Compound, Theory, Bulk modulus K [GPa]
cubic dititanium carbide, PET-OMAD-S (machine-learned potential), 138